Calculated properties

Task: estimate the PET-OMat-S+D3(BJ) (machine-learned potential) result for Sc2AlN3 in I4/mmm (+1.2% equibiaxial strain in (110)).
Answer: total energy per atom referenced to zero strain 4.209 meV atom⁻¹ and mean in-plane stress (negative in compression) 5.244 GPa